Calculated properties

Formula  Space group  System  Functional  Remark  Result
beta-Si3N4  -  C-C pair (C_Si–C_N), charge q = +1, host site N (CN 3, d(N–Si) = 1.73 Å)  r2SCAN meta-GGA  -  Si Bader charge averaged over 2 atoms located 3.5 Å from the center of the defect 3.05 e; Bader atomic charge at a single N site (distance to defect centre: 3.7 Å) -2.31 e; Bader atomic charge at a single N site (distance to defect centre: 4.2 Å) -2.30 e
sinoite (Si2N2O)  -  H-B pair (H_i–B_Si), net charge 0 e  r2SCAN meta-GGA  -  Bader atomic charge at a single Si site (distance to defect centre: 2.9 Å) 3.12 e; Bader atomic charge at a single Si site (distance to defect centre: 3.1 Å) 3.13 e; N Bader charge averaged over 2 atoms located 3.1 Å from the center of the defect -2.31 e; Bader atomic charge at a single Si site (distance to defect centre: 3.2 Å) 3.12 e; Bader atomic charge at a single Si site (distance to defect centre: 3.4 Å) 3.12 e; Bader atomic charge at a single N site (distance to defect centre: 3.5 Å) -2.31 e
clean C54 TiSi2(001) surface  -  surface Si atom (bonded to 2 Si and 4 Ti, and to Si of the adsorbate; level with the adsorbate-free surface's top heavy atom) beside intact adsorbed Si2H6, adsorbate coverage of 0.64 per nm²  r2SCAN on r2SCAN+rVV10 geometries  the thin slab distorts; the surface is metastable, as it has a lower form; partly dissociated, with a bond stretched by over 18%; at best metastable, as a reacted form is lower  net Bader charge of the silicon atom in the ground state -0.45 e; Bader atomic charge q(Si) in the core-hole final state, hole charge counted -1.24 e
bare AlN(10-10)  -  Si atom (bonded to 3 C and N) of intact adsorbed SiMe3(NMe2), coverage 1.08 per nm²  r2SCAN on r2SCAN+rVV10 geometries  at best metastable, as a reacted form is lower  net Bader charge of the silicon atom in the ground state 2.83 e; Bader atomic charge q(Si) in the core-hole final state, hole charge counted 1.95 e; adsorbate Bader electron gain in the core-hole state (overstates charge transfer) 0.14
bare CoSi2(111), ending in a Si-Co-Si trilayer  -  surface Si atom (bonded to 3 Co and 3 Si, and to O of the adsorbate; 0.1 Å below the adsorbate-free surface's top heavy atom) beside intact adsorbed MeOH, coverage 0.91 per nm²  r2SCAN on r2SCAN+rVV10 geometries  -  net Bader charge of the silicon atom in the ground state 0.86 e; Bader atomic charge q(Si) in the core-hole final state, hole charge counted 0.01 e
amorphous SiO2 surface with Si-CH3 species at an areal density of 4.1 nm⁻²  -  surface Si atom (bonded to 2 O and C, and to F of the adsorbate; 1.9 Å below the adsorbate-free surface's top heavy atom) beside reacted BF3 (split into CH3BF2 (with CH3 from the slab, with no bond to the surface) and F (on Si)), adsorbate coverage of 0.69 per nm²  r2SCAN on r2SCAN+rVV10 geometries  one small patch, and a learned potential made the glass; other products may be lower  net Bader charge of the silicon atom in the ground state 3.13 e; Bader atomic charge q(Si) in the core-hole final state, hole charge counted 3.05 e
bare Rh(111)  -  Si atom (in CH3Cl2Si; bonded to C and 2 Cl, and to Rh of the surface) of reacted SiMeCl3 (split into CH3Cl2Si (on Rh) and Cl (on Rh)), coverage 1.01 per nm²  r2SCAN on r2SCAN+rVV10 geometries  other products may be lower  net Bader charge of the silicon atom in the ground state 2.31 e; Bader atomic charge q(Si) in the core-hole final state, hole charge counted 1.30 e; adsorbate Bader electron gain in the core-hole state (overstates charge transfer) 1.26
p(2×2) asymmetric-dimer reconstruction of clean Si(100)  -  surface Si atom (bonded to 3 Si, and to C of the adsorbate; 0.3 Å below the adsorbate-free surface's top heavy atom; one of 2 alike) beside intact adsorbed benzotriazole, adsorbate coverage of 0.85 per nm²  r2SCAN on r2SCAN+rVV10 geometries  -  net Bader charge of the silicon atom in the ground state 0.47 e; Bader atomic charge q(Si) in the core-hole final state, hole charge counted -0.73 e; initial-state Si 2p3/2 CLS range over like atoms (max − min) 0.09 eV
4H-SiC  P63mc, hexagonal  vacancy-O pair (Vac_C–O_C), 4H polytype, charge 0, on the C site with 4 Si at 1.89 Å and the C site with 4 Si at 1.88 to 1.90 Å, atom: Si with 2 C at 2.16 to 2.17 Å and 3 Si at 2.30 to 2.42 Å, 1.0 Å from the defect  r2SCAN meta-GGA  the vacancy's electrons may be shared out unevenly  net Bader charge on Si in the ground state 1.21 e; shift in the QTAIM atomic charge of Si from its value in the defect-free crystal -1.52 e
La2O3(0001) (hexagonal phase, clean surface)  -  Si atom (in C3H9Si; bonded to 3 C, and to O of the surface) of the adsorbed product of the step SiMe3(NMe2) → SiMe3* + NMe2*, adsorbate coverage of 0.83 per nm²  r2SCAN on r2SCAN+rVV10 geometries  the product may have lower forms  net Bader charge of the silicon atom in the ground state 2.90 e
Nb2N  P-31m, trigonal  diffusion of interstitial Si  r2SCAN meta-GGA  -  Bader charge on Si at the saddle point -0.46 e; magnetic moment of Si at the transition state 0.0 μB; relaxation volume ΔV_rel at the transition state 14.7 Å3; shortest Si-Nb interatomic distance at the saddle point 2.22 Å; shortest Si-N interatomic distance at the saddle point 2.77 Å
bare NiSi (010) substrate (Pnma axes, b < a, c)  -  surface Si atom (bonded to 4 Ni and Si, and to O of the adsorbate; level with the adsorbate-free surface's top heavy atom) beside intact adsorbed iPrOH, adsorbate coverage of 0.89 per nm²  r2SCAN on r2SCAN+rVV10 geometries  the thin slab distorts; the surface is metastable, as it has a lower form  net Bader charge of the silicon atom in the ground state 0.77 e; Bader atomic charge q(Si) in the core-hole final state, hole charge counted 0.07 e
Ta  Im-3m, cubic  vacancy-mediated Si diffusion, substituting for Ta, as a complex with a vacant Ta site  r2SCAN meta-GGA  -  Bader charge on Si at the saddle point -1.15 e; magnetic moment of Si at the transition state 0.0 μB; relaxation volume ΔV_rel at the transition state -12.8 Å3; shortest Si-Ta interatomic distance at the saddle point 2.77 Å
Mo(110), with half a layer of O in threefold hollows (2×1)  -  Si atom (in Cl3Si; bonded to 3 Cl, and to O of the surface) of reacted SiCl4 (split into Cl3Si (on O) and Cl (on Mo)), coverage 0.89 per nm²  r2SCAN on r2SCAN+rVV10 geometries  other products may be lower  net Bader charge of the silicon atom in the ground state 2.98 e; Bader atomic charge q(Si) in the core-hole final state, hole charge counted 2.47 e; adsorbate Bader electron gain in the core-hole state (overstates charge transfer) 0.68
monoclinic HfO2  P21/c  Si on Hf's site next to a vacancy of O, charge 0, on the O site with 3 Hf at 2.04 to 2.14 Å, atom: Si with 3 O at 1.70 to 1.82 Å, part of the defect  r2SCAN meta-GGA  -  net Bader charge on Si in the ground state 1.86 e
pristine cobalt (0001) substrate  -  Si atom (in C3H7ClSi; bonded to C and Cl, and to 2 Co of the surface) of reacted Si(nPr)Cl3 (split into C3H7ClSi (on Co) and 2 × Cl (on Co)), adsorbate coverage of 1.19 per nm²  r2SCAN on r2SCAN+rVV10 geometries  other products may be lower  net Bader charge of the silicon atom in the ground state 1.58 e; Bader atomic charge q(Si) in the core-hole final state, hole charge counted 0.58 e; adsorbate Bader electron gain in the core-hole state (overstates charge transfer) 1.46
substitutional silicon on an tantalum site in a-Ta4N  -  mean value over the sites sampled  r2SCAN meta-GGA  a learned potential made the glass  net Bader charge of Si -0.74 e; VB(Si) 17.4 Å3; magnetic moment per Si atom 0.0 μB; d_min(Si–X), X = any neighbouring atom 2.42 Å
bare, unpassivated (0001) surface of the α polymorph of Al2O3  -  Si atom (bonded to 4 O) of intact adsorbed Si(OEt)4, adsorbate coverage of 0.73 per nm²  r2SCAN on r2SCAN+rVV10 geometries  -  net Bader charge of the silicon atom in the ground state 3.20 e; Bader atomic charge q(Si) in the core-hole final state, hole charge counted 3.41 e; adsorbate Bader electron gain in the core-hole state (overstates charge transfer) 0.09
pristine aluminum (111) substrate  -  Si atom (in ClH2Si; bonded to 2 H and Cl, and to Al of the surface) of reacted SiH2Cl2 (split into ClH2Si (on Al) and Cl (on Al)), adsorbate coverage of 0.91 per nm²  r2SCAN on r2SCAN+rVV10 geometries  other products may be lower  net Bader charge of the silicon atom in the ground state 1.36 e; Bader atomic charge q(Si) in the core-hole final state, hole charge counted 0.85 e; adsorbate Bader electron gain in the core-hole state (overstates charge transfer) 0.62
Si0.5Ge0.5(100)-2×1 with 1 ML of H (one on every dimer atom)  -  surface Si atom (bonded to 3 Ge, and to C of the adsorbate; level with the adsorbate-free surface's top heavy atom) beside reacted CH2 (turned into CH3 (with H from the slab, on Si)), adsorbate coverage of 0.82 per nm²  r2SCAN on r2SCAN+rVV10 geometries  one random arrangement of the alloy; other products may be lower  net Bader charge of the silicon atom in the ground state 1.07 e; Bader atomic charge q(Si) in the core-hole final state, hole charge counted 0.01 e
hafnon (HfSiO4)  -  Ge replacing Hf (Ge_Hf), charge -2, atom: Si with 4 O at 1.60 to 1.64 Å, 3.0 Å from the defect  r2SCAN meta-GGA  -  net Bader charge on Si in the ground state 3.22 e; shift in the QTAIM atomic charge of Si from its value in the defect-free crystal 0.01 e
added Si atom in a-Ru37Ta37N26  -  initial guess: largest voids, structure relaxed, mean across sites  r2SCAN meta-GGA  a learned potential made the glass  net Bader charge on Si at the saddle point of the lowest-barrier jump 1.01 e; Bader volume of Si at the transition state of the easiest hop 10.5 Å3; magnetic moment of Si at the saddle point of the lowest-barrier hop 0.0 μB; closest-atom distance from Si at the transition state of the lowest-barrier diffusion hop 1.94 Å
added Si atom in a-Ta50N32O18  -  initial guess: largest voids, structure relaxed, mean across sites  r2SCAN meta-GGA  a learned potential made the glass  net Bader charge on Si at the saddle point of the lowest-barrier jump 1.15 e; Bader volume of Si at the transition state of the easiest hop 12.9 Å3; magnetic moment of Si at the saddle point of the lowest-barrier hop 0.0 μB; closest-atom distance from Si at the transition state of the lowest-barrier diffusion hop 1.81 Å
bare NiAl(110) surface  -  Si atom (bonded to 2 N and 2 C) of intact adsorbed SiMe2(NMe2)2, adsorbate coverage of 1.08 per nm²  r2SCAN on r2SCAN+rVV10 geometries  -  net Bader charge of the silicon atom in the ground state 2.90 e
TiC  Fm-3m, cubic  diffusion of interstitial Si  r2SCAN meta-GGA  -  Bader charge on Si at the saddle point 2.05 e; magnetic moment of Si at the transition state 0.0 μB; relaxation volume ΔV_rel at the transition state 19.3 Å3; shortest Si-C interatomic distance at the saddle point 1.73 Å; shortest Si-Ti interatomic distance at the saddle point 2.07 Å
HfZrO4  Pc, monoclinic  H-Si pair (H_i–Si_Hf), polar orthorhombic phase, Hf and Zr in alternate (001) planes, charge -1, atom: Si with 1 H at 1.40 Å and 3 O at 1.64 to 1.66 Å, part of the defect  r2SCAN meta-GGA  -  net Bader charge on Si in the ground state 3.02 e